Computed values

[DD-PBE0 on HSE06 geometries] C (space group Fd-3m), Al on C's site next to Mg on C's site, charge +1, spin 1, about C3v symmetry, nucleus: C with 4 C at 1.53 to 1.55 Å, 2.38 Å from the atom with the most spin, mean of 3 alike: isotropic ¹³C hyperfine coupling a = 10.9 MHz, axial ¹³C hyperfine coupling b (A∥ = a + 2b) = 2.21 MHz, net spin on the atom (in its Voronoi cell) = 0.031 electrons
[PBEsol on HSE06 geometries] 4H-silicon carbide (space group P6_3mc), beryllium substitutional on silicon (Be_Si), 4H polytype, charge -1, spin 1/2, on the hexagonal site of Si, about Cs symmetry, nucleus: C with 1 Be at 1.83 Å and 3 Si at 1.84 to 1.85 Å, 3.23 Å from the atom with the most spin: isotropic ¹³C hyperfine coupling a = 4.14 MHz, axial ¹³C hyperfine coupling b (A∥ = a + 2b) = 3.57 MHz, net spin on the atom (in its Voronoi cell) = 0.033 electrons